{"compound": "free-standing HfO2 slab (parent phase: monoclinic P21/c, orientation: (111), cation layers: 5)", "system": "with 3 HCl taken up on each face per 49 Å² cell", "method": "r²SCAN+rVV10", "remark": "not checked against measurements", "deviation of the cation interplanar spacing d_1,2 from its bulk value (planes indexed from the surface, averaged over the two film surfaces) [%]": 0.6, "deviation of the cation interplanar spacing d_2,3 from its bulk value (planes indexed from the surface, averaged over the two film surfaces) [%]": 0.4}
{"compound": "free-standing 6-cation-layer film of hexagonal P-3m1 La2O3 with (0001) faces", "system": "indexed on a 3.9 × 3.9 × 6.1 Å cell, 2×2 cell, bare", "method": "r²SCAN+rVV10", "remark": "this method missed its lab check", "deviation of the cation interplanar spacing d_1,2 from its bulk value (planes indexed from the surface, averaged over the two film surfaces) [%]": 0.2, "deviation of the cation interplanar spacing d_2,3 from its bulk value (planes indexed from the surface, averaged over the two film surfaces) [%]": 0.1, "deviation of the cation interplanar spacing d_3,4 from its bulk value (planes indexed from the surface, averaged over the two film surfaces) [%]": 0.1}
{"compound": "unsupported (110) nanosheet comprising 6 cationic layers of t-Hf0.5Zr0.5O2 (P42/nmc)", "system": "indexed on a 3.6 × 3.6 × 5.2 Å cell, Hf and Zr in alternate planes, with 1 × (O replaced by 2 Cl) on each face per 26 Å² cell", "method": "r²SCAN+rVV10", "remark": "not checked against measurements; the film left that phase as it relaxed, and what it became depends on the search", "percent change in the distance between cation planes 1 and 2 with respect to the bulk (counting from the side with the higher vacuum level) [%]": 6.0, "percent change in the distance between cation planes 2 and 3 with respect to the bulk (counting from the side with the higher vacuum level) [%]": 4.6, "percent change in the distance between cation planes 3 and 4 with respect to the bulk (counting from the side with the higher vacuum level) [%]": 4.5, "percent change in the distance between cation planes 4 and 5 with respect to the bulk (counting from the side with the higher vacuum level) [%]": 4.6, "percent change in the distance between cation planes 5 and 6 with respect to the bulk (counting from the side with the higher vacuum level) [%]": 5.5}